First-principles data

At the PW91 level, SnGe2SiO8 (Imm2) (remark: doubtful: it includes the strain energy of another functional's geometry) shows a ΔHf of -1.74 eV/atom.

At the PBEsol level, Fe3Ru3La2Si4 (P2/m, monoclinic) (-1.5% uniaxial strain along [010], other dimensions held) shows a magnetization M of 0.31 Bohr magnetons per atom.

According to PBE, ordered CdS0.5Se0.5 (P3m1, trigonal) (+0.75% uniaxial strain along [0001]) has a total energy per atom referenced to zero strain of 0.230 meV atom⁻¹ and a uniaxial stress (tension positive) of 0.457 GPa.

According to PBEsol, Sn2In3Ag3 (Pmm2, orthorhombic) has a volume per atom of 22.4 A^3/atom.

According to MACE-MPA-0 (machine-learned potential), NbBa2YO6 (P4/mmm, tetragonal) has a stiffness matrix element C44 of 49.81 GPa.

According to LDA, ordered Zr0.5Ti0.5O2 (I-4m2, tetragonal) (+2% biaxial strain in the (001) plane, other dimensions held) has a lowest Γ-point phonon frequency excluding acoustic modes (imaginary reported as negative) of -197.4 cm⁻¹, an orientationally averaged electronic relative permittivity εr,∞ of 5.667, a zero-frequency electronic refractive index (directional average) of 2.381 and a Δn (ne − no) of -0.141. As measured, Zr0.5Ti0.5O2 (Pbcn) has a refractive index of 2.2 (film, at 500 nm).

At the PET-MAD-S 1.6 (machine-learned potential) level, Zr5TiN6 (C2/m, monoclinic) shows an incompressibility of 213 GPa.

According to r2SCAN, BaTaO3 (Pm-3m) (-1% biaxial strain in the (111) plane) has an a-axis lattice constant of 4.082 Å, a mass density of 8.947 g/cm³, a mean nearest-neighbour (NN) spacing of 2.206 Å, a min. Ta–1NN distance of 2.041 Å, a maximum distance from Ta to its first-shell neighbors of 2.041 Å and an out-of-plane strain normal to (111) of 0.952 %.

According to SevenNet-0 (machine-learned potential), Ti3BaO6 (P4/mmm, tetragonal) has a volume per atom of 12.1 A^3/atom.

According to MACE-MPA-0 (machine-learned potential), VTiLa2O6 (Fm-3m, cubic) has a Hill shear modulus of 76.87 GPa, a polycrystalline Young's modulus (Hill) of 202.8 GPa, a stiffness matrix element C11 of 324.7 GPa, a stiffness matrix element C12 of 117.5 GPa and a stiffness matrix element C44 of 62.84 GPa.

At the r2SCAN level, V2ZrSSe5 (P3m1, trigonal) shows a magnetization M of 0.24 Bohr magnetons per atom.

At the revPBE level, HfSiC2 (P3m1, trigonal) shows a calculated direct band gap of 1.236 eV.

At the rVV10 level, AgCr3N (P-4m2, tetragonal) shows a magnetization M of 0.00 Bohr magnetons per atom.

According to PBE+D3(BJ), ordered In0.5Ga0.5P (P3m1, trigonal) (+2% uniaxial strain along [11-20]) has a calculated VBM–CBM gap of 0.57 eV. Experiment gives unstrained In0.5Ga0.5P (alloy, F-43m) a band gap of 1.9 eV (298 K, direct, random alloy (disordered Ga/In)).

According to r2SCAN+rVV10, VBiSe4 (Cmmm, orthorhombic) has a density of states within about 0.2 eV of the Fermi energy of 0.645 states/eV per atom, a spin polarization around the Fermi energy of 34.97 % and a largest on-site spin moment of 1.282 μ_B.

According to PET-OMAD-S (machine-learned potential), PbCaS2 (P4/mmm, tetragonal) has a ΔHf of -1.37 eV/atom.

According to PBE0@PBE, ZnS (P3m1, trigonal) has a calculated direct band gap of 4.155 eV. When ZnS (sphalerite, F-43m) is measured, the band gap is 3.54 eV (298 K).

At the PBE+D3(BJ) level, In3TeSeS (Cm, monoclinic) (+2% biaxial strain in the (100) plane, other dimensions held) shows an electron band mass of 0.10 m₀.

According to PBE, NbTaAsP (Pmm2, orthorhombic) (-1.5% biaxial strain in the (001) plane) has a total energy per atom referenced to zero strain of 8.717 meV atom⁻¹ and a mean in-plane stress σ∥ (positive = tensile) of -5.344 GPa.

At the PBEsol level, PtMn2Fe (Pmmm, orthorhombic) (remark: not the ground state; doubtful) shows a ΔHf of -0.08 eV/atom.

At the PBE level, AlBiSc2O6 (R3, rhombohedral) shows an electron band mass of 0.84 m₀.

At the HSEsol level, V2CuS4 (Fd-3m, cubic) (at 3 GPa) shows a largest on-site spin moment of 1.558 μ_B.

At the PBE level, Mg3F2Br4 (I4/mmm) shows a volume per atom of 26.2 A^3/atom.

At the r2SCAN level, TiNbAlC (P-3m1) (-4.5% uniaxial strain along [0001], other dimensions held) shows a mean nearest-neighbour (NN) spacing of 2.286 Å, a min. C–1NN distance of 2.088 Å and a maximum distance from C to its first-shell neighbors of 2.179 Å.